DFT results

At the hybrid DFT (HSE06) level, Si on Ga's site next to a vacancy of Ga in wurtzite GaN (P63mc) (charge 0, spin 1, about C1 symmetry, nucleus: Ga with 4 N at 1.93 to 1.95 Å, 1.93 Å from the atom with the most spin) (remark: the ground state is unsure) shows an e²qQ/h for ⁶⁹Ga of 9.36 MHz, an asymmetry parameter η of 0.74, an integrated spin magnetization in the atom's Voronoi volume of -0.002 electrons, a s contribution to the site's PAW-sphere spin magnetisation of -0.005 electrons, a site-projected net spin of p character (PAW sphere) of -0.010 electrons and an integrated d spin density inside the atomic PAW sphere of 0.010 electrons.